Calculated properties

We ran MACE-MPA-0 (machine-learned potential) on Fe7Co (Immm) (+1% biaxial strain in the (001) plane, other dimensions held) and found that its E(ε) − E(0) is 3.738 meV per atom and its average in-plane stress (σ_xx + σ_yy)/2 (tensile > 0) is 4.958 GPa.